DFT results

We ran r2SCAN+rVV10 on an MFM capacitor at 0 V (ferroelectric: Pca21 Hf0.5Zr0.5O2 (001), both electrodes: Si-terminated CoSi2 (001)) (8 cation planes thick, ordered alloy, fluorite-type CoSi2 strained to fit the film, abrupt single-domain model, polarization counted from cubic fluorite, with 1/2 O removed and 1/2 N added for each outermost cation at its top interface, polarized toward the top interface, at the interface that the polarization points away from) (remark: not checked against measurements; the electrode is strained by up to 5.1%) and found that its density of atomic contacts across the interface between film-side Hf and electrode-side Si is 11.4 per nm², its d_min(Hf_film–Si_electrode) is 3.24 Å and its average Hf(film)–Si(electrode) bond length is 3.34 Å.